Calculated properties

According to PBEsol, tetragonal ordered SrZr0.5Ti0.5O3 [P4mm, #99] has a formation energy from the elements of -3.29 eV atom⁻¹. According to rVV10, TiCoTe4 [P2/m] has a formation energy from the elements of -0.32 eV atom⁻¹.